DFT results

At the GGA-PBEsol level, neutral Lu_Y (site 1 of 2) in La3Y2LuO9 (#156) (30-atom cell, μi = μi(pure element)) shows an E_f of 0.21 eV.
At the HSE level, the (100) facet of HfTiV2O8 (#65) (9.7 Å thick) shows an ionisation energy of 7.65 eV.
According to HISS, the (001) facet of BaTiO3 (#12) (12.1 Å thick) has a conduction band minimum below the vacuum level of 1.86 eV. Measurements on BaTiO3 (P4mm) find an electron affinity of 3.82 eV.
At the r²SCAN level, YGaN2 (#152) (remark: doubtful) shows an orientationally averaged effective hole mass (harmonic average) of 1.799 m₀.